{"formula": "KAgZrTe₃", "sg": "P2₁/m, monoclinic", "xc": "DFT-HSE06", "HSE06 BTE lattice thermal conductivity κL in the best-conducting direction at 300 K [W m⁻¹ K⁻¹]": 1.50, "increase in lattice thermal conductivity on isotopic purification at 300 K (HSE06) [%]": 0.42}
{"formula": "thulium(III) telluride", "sg": "Fddd, orthorhombic", "xc": "DFT-HSE06", "HSE06 BTE lattice thermal conductivity κL in the best-conducting direction at 300 K [W m⁻¹ K⁻¹]": 2.31}
{"formula": "Bi₄O₇", "sg": "P1̄, triclinic", "xc": "DFT-HSE06", "HSE06 BTE lattice thermal conductivity κL in the best-conducting direction at 300 K [W m⁻¹ K⁻¹]": 1.31}
{"formula": "Cu₂ZnSnTe₂Se₂", "sg": "C2, monoclinic", "case": "temperature: 300", "xc": "DFT-HSE06", "HSE06 BTE lattice thermal conductivity κL in the best-conducting direction at 300 K [W m⁻¹ K⁻¹]": 5.64, "average lattice thermal conductivity without isotope scattering at 300 K from the Boltzmann transport equation using HSE06 [W m⁻¹ K⁻¹]": 5.41, "fraction of the scattering of heat-carrying phonons arising from four-phonon (4ph) processes in an HSE06 Boltzmann transport calculation at 300 K [%]": 13.6, "Λ50 at 300 K (phonon BTE, HSE06) [nm]": 107.2, "phonon thermal conductivity along a at 300 K from the BTE with HSE06 force constants [W m⁻¹ K⁻¹]": 5.22, "κL along b at 300 K (BTE, HSE06) [W m⁻¹ K⁻¹]": 5.47}